{"compound": "amorphous HfO2 surface at a coverage of 6.7 OH per nm²", "system": "surface Hf atom (bonded to 6 O, and to F of the adsorbate; 3.0 Å below the adsorbate-free surface's top heavy atom) beside reacted HF (split into F (on Hf) and H (on O)), surface coverage 0.84 nm⁻²", "method": "r2SCAN ΔSCF on r2SCAN+rVV10 geometries", "remark": "its lab check passed, but had no case like this; one small patch, and a learned potential made the glass; its calibration, in a metal, may not carry over; other products may be lower; less sure for a transition metal in a compound", "core-level Hf 4f7/2 binding energy (from the vacuum level of the adsorbate-free surface, calibrated to one measured line) [eV]": 21.13}